Calculated properties

loss of one O atom from adsorbed N2O to the Rh(111) surface, leaving N2* and O*, at an oxygen precoverage of 9.9 atoms per nm², 1.01 nm² cell; harmonic transition-state theory on RPBE//rev-vdW-DF2 (remark: the layer rearranges into a higher form than its reference, and a lower one may exist; the barrier may be far too high, as the path may not begin at the reactant's lowest pose; the search may have missed a lower arrangement of the layer); log10 of the reverse rate constant in s⁻¹ at 300 °C, per site at unit coverages -11.5
reaction Al(CH3)3* → Al(CH3)2* + CH3* on Al-terminated RuAl(100) precovered with 1.9 chd per nm², 1.61 nm² cell, chd: 1,3-cyclohexadiene; harmonic transition-state theory on r²SCAN+rVV10//rev-vdW-DF2 (remark: the same calculation in rev-vdW-DF2 missed its lab check on clean surfaces' barriers; the program warned about an electronic state); log10 of the reverse rate constant in s⁻¹ at 300 °C, per site at unit coverages 6.3
the reaction NiCl2* → NiCl* + Cl* on Al/Ni-terminated NiAl(110) precovered with 7.5 Cl per nm², 0.94 nm² cell; harmonic transition-state theory on optB88-vdW//rev-vdW-DF2 (remark: the same calculation in rev-vdW-DF2 missed its lab check on clean surfaces' barriers; the saddle has no imaginary mode on a rigid slab; the layer rearranges into a higher form than its reference, and a lower one may exist); log10 of the reverse rate constant in s⁻¹ at 300 °C, per site at unit coverages 3.3; decadic logarithm of the reactive sticking coefficient at 300 °C in the absence of blocking by the layer 0.0
the reaction Al(CH3CH(CH2)CH3)2(Cp)* → Al(CH3CH(CH2)CH3)(Cp)* + CH3CH(CH2)CH3* on Al/Cu-terminated η2-CuAl(001) (axes b < c < a); harmonic transition-state theory on RPBE//rev-vdW-DF2; log10 of the reverse rate constant in s⁻¹ at 300 °C, per site at unit coverages 5.6; log10 of the reaction probability per incident gas molecule at 300 °C -11.5
the reaction Ru(dmbd)(CO)3* → Ru(dmbd)(CO)2* + CO* on Ru(10-15), dmbd: 2,3-dimethylbutadiene; harmonic transition-state theory on optB88-vdW//rev-vdW-DF2 (remark: the same calculation in rev-vdW-DF2 missed its lab check on barriers; a bond is so stretched that an adsorbate may be little more than its pieces; an earlier saddle may be higher; it probably has a faster way to split); log10 of the reverse rate constant in s⁻¹ at 300 °C, per site at unit coverages 2.1
conversion of adsorbed Mo((CH3)3CN)2(N(CH3)2)2 into Mo((CH3)3CN)2(CH3NCH2)(N(CH3)2) and an H atom, both adsorbed, on molybdenum (110) precovered by 14.3 Si atoms per square nanometre, 1.75 nm² cell; harmonic transition-state theory on r²SCAN+rVV10//rev-vdW-DF2 (remark: the same calculation in rev-vdW-DF2 missed its lab check on clean surfaces' barriers; the surface itself rearranges; an adsorbed state may be short-lived); log10 of the reverse rate constant in s⁻¹ at 300 °C, per site at unit coverages -4.4
the reaction AlHCl2* → AlHCl* + Cl* on Co(0001); harmonic transition-state theory on r²SCAN+rVV10//rev-vdW-DF2 (remark: the same calculation in rev-vdW-DF2 missed its lab check on barriers; the saddle has no imaginary mode on a rigid slab); log10 of the reverse rate constant in s⁻¹ at 300 °C, per site at unit coverages 11.1
CoCl2(ads) → CoCl(ads) + Cl(ads) over Cl-precovered (8.5 per nm²) Co/Si-terminated CoSi(100), 1.17 nm² cell; harmonic transition-state theory on r²SCAN+rVV10//rev-vdW-DF2 (remark: the same calculation in rev-vdW-DF2 missed its lab check on clean surfaces' barriers; the surface itself rearranges; the energy of spin polarization is rev-vdW-DF2's; the layer rearranges into a higher form than its reference, and a lower one may exist; an adsorbed state may be short-lived; the barrier may be too high, as the path starts above the reactants' lowest state; the products may have a lower form, or attract; only an estimate, as no saddle converged; the slab's lower magnetic state isn't used; may be off by tenths of an eV, from the treatment of spin); log10 of the reverse rate constant in s⁻¹ at 300 °C, per site at unit coverages 8.9
SiH2Cl2* → SiH2Cl* + Cl* step on Ni/Si-terminated NiSi(111) carrying 1.9 preadsorbed N,N'-dimethylacetamidinate (Me-amd) ligands per nm², 1.54 nm² cell, Me-amd: N,N'-dimethylacetamidinate; harmonic transition-state theory on r²SCAN+rVV10//rev-vdW-DF2 (remark: the same calculation in rev-vdW-DF2 missed its lab check on clean surfaces' barriers; the layer rearranges into a higher form than its reference, and a lower one may exist; the search may have missed a lower arrangement of the layer; getting through the layer probably has a higher barrier; an earlier saddle may be higher); log10 of the reverse rate constant in s⁻¹ at 300 °C, per site at unit coverages 4.5
*CH3OH → *CH2OH + *H on Ir(111) predosed with oxygen to 9.7 atoms nm⁻², 1.03 nm² cell; harmonic transition-state theory on RPBE//rev-vdW-DF2 (remark: the layer rearranges into a higher form than its reference, and a lower one may exist; the barrier may be too high, as the path starts above the reactants' lowest state; the search may have missed a lower arrangement of the layer); log10 of the reverse rate constant in s⁻¹ at 300 °C, per site at unit coverages 8.6
reaction Si2H6* → 2 SiH3* on Ru/Si-terminated CsCl-type RuSi(110) precovered with 14.4 Si per nm², 0.97 nm² cell; harmonic transition-state theory on RPBE//rev-vdW-DF2 (remark: the surface itself rearranges); log10 of the reverse rate constant in s⁻¹ at 300 °C, per site at unit coverages -5.9; log10 of the reaction probability per incident gas molecule at 300 °C -16.7
splitting of surface-bound SiH2I2 into adsorbed SiHI2 and one hydrogen adatom on the silicon-terminated (112) face of tetragonal WSi2 precovered with 12.9 oxygen atoms per square nanometer, 1.24 nm² cell; harmonic transition-state theory on rev-vdW-DF2 (remark: this method missed its lab check on clean surfaces' barriers; the surface itself rearranges; may include a further rebuilding of the surface); log10 of the reverse rate constant in s⁻¹ at 300 °C, per site at unit coverages -0.3; decadic logarithm of the reactive sticking coefficient at 300 °C in the absence of blocking by the layer -8.6
surface step Si3H8* + F* → SiH3SiH2SiH2* + HF* on the Si/Ti-terminated (131) surface of C54 TiSi2, indexed with a < b < c; harmonic transition-state theory on rev-vdW-DF2 (remark: this method missed its lab check on barriers; a bond is so stretched that an adsorbate may be little more than its pieces; only an estimate, as no saddle converged; further bonds break past the saddle); log10 of the reverse rate constant in s⁻¹ at 300 °C, per site at unit coverages 3.3
SiHCl2–Cl bond-breaking step SiHCl3* → SiHCl2* + Cl* on Si-terminated NiSi2(111) with 1.7 PF3 nm⁻² preadsorbed, 1.15 nm² cell; harmonic transition-state theory on rev-vdW-DF2 (remark: this method missed its lab check on clean surfaces' barriers; an adsorbed state may be short-lived; DFT didn't follow the whole path); log10 of the reverse rate constant in s⁻¹ at 300 °C, per site at unit coverages -1.1
the reaction Cu(P(CH3)3)(acac)* → Cu(P(CH3)3)* + acac* on Al-terminated θ-CuAl2(001) precovered with 10.9 Al per nm², 1.83 nm² cell, acac: acetylacetonate; harmonic transition-state theory on rev-vdW-DF2 (remark: this method missed its lab check on clean surfaces' barriers; the surface itself rearranges; the layer rearranges into a higher form than its reference, and a lower one may exist; the saddle has no imaginary mode on a rigid slab; an earlier saddle may be higher); log10 of the reverse rate constant in s⁻¹ at 300 °C, per site at unit coverages 0.2
dissociation of Mo(NH3)(CO)4* into Mo(CO)4* and NH3* on Mo/N-terminated β-Mo2N(001); harmonic transition-state theory on rev-vdW-DF2 (remark: this method missed its lab check on barriers; a bond is so stretched that an adsorbate may be little more than its pieces; a ligand is bound by another atom than usual; the program warned about an electronic state; only an estimate, as no saddle converged); log10 of the reverse rate constant in s⁻¹ at 300 °C, per site at unit coverages 8.5